Computed values

KYRuH6 (F-43m) by HSE06 => calculated E_gap 3.7 eV
Bi2Na3PSr3 (P-62m) by r2SCAN+rVV10 => calculated E_gap 1.1 eV